Task: estimate the r²SCAN+rVV10 result for the (0001) surface of LiFe6Ge4 (No. 166) (film 19.1 angstroms in thickness).
Answer: magnetization M 1.23 μ_B/atom

Task: estimate the optB88-vdW result for the (100) surface of Hf2N2O (No. 12) (film 4.4 angstroms in thickness).
Answer: electron affinity (EA) 3.30 eV

Q: What does rev-vdW-DF2 give for a sheet of CuSnS2 (No. 99) (5-layer-thick film) (remark: doubtful)?
A: The vacuum work function is 5.76 eV.

Q: What does DFT-PBE give for the (010) surface of B5N2P3 (No. 44) (film 14.8 angstroms in thickness)?
A: The specific surface energy is 1.65 J/m^2.

Task: estimate the HSE06@PBE result for a sheet of Mo3SSe5 (No. 8) (2-layer-thick film).
Answer: calculated lowest direct band-gap energy E_dir 1.872 eV

Task: estimate the DFT (LDA) result for the (110) surface of B3 aluminum phosphide (film 3.8 angstroms in thickness).
Answer: IP 6.20 eV

Task: estimate the DFT-PBEsol result for the (10-11) surface of Hf2N2Se (P-3m1) (8.4 Å film).
Answer: specific surface energy 2.17 J/m^2

Task: estimate the DFT-PBE result for the (010) surface of double perovskite MgLa2TiO6 (film 5.7 angstroms in thickness).
Answer: IP 5.13 eV